Computed values

| Formula | Case | Method | Remark | Final-state (screening) part of the Si 2p shift (relative to the same atom without the defect) [eV] |
|---|---|---|---|---|
| a-ZrO2/a-SiO2 stack | Si atom (bonded to 4 O at 1.57 to 1.73 Å; 2.2 Å from the defect's centre; 1.5 Å into the amorphous SiO2 from the interface) at an O vacancy (charge +2; 3.1 Å into the amorphous SiO2 from the interface) in a stack | PBEsol ΔSCF on HSE06 geometries | atoms' shifts narrowly missed their lab check; one small model of the interface; the frozen core made Si's shifts 12% too large in test molecules | -0.02 |
| amorphous Hf0.5Zr0.5O2 on amorphous SiO2 | Si atom (bonded to 1 H at 1.43 Å and 3 O at 1.60 to 1.64 Å; bonded to the added H; 3.0 Å into the amorphous SiO2 from the interface) at interstitial H (charge -1; 2.5 Å into the amorphous SiO2 from the interface) in a stack | PBEsol ΔSCF on HSE06 geometries | atoms' shifts narrowly missed their lab check; one small model of the interface; the frozen core made Si's shifts 12% too large in test molecules | 0.08 |